Q: What does HSE06 with spin-orbit coupling, spins along c give for BiMoO4 (Cmcm, orthorhombic)?
A: The Eg (HSE06+SOC) is 0.00 eV.

Task: estimate the HSE06 hybrid DFT result for AgInW2O8 (P2/c, monoclinic).
Answer: total magnetic moment per atom 0.0 Bohr magnetons per atom

Task: estimate the r2SCAN meta-GGA result for ordered MgGeSb0.5P1.5 (C2, monoclinic).
Answer: formation energy per atom -0.3 eV atom⁻¹

Q: What does r2SCAN meta-GGA give for the PbGe(BO3)2(0001) surface (R-3, rhombohedral)?
A: The valence band maximum below the vacuum level is 5.5 eV.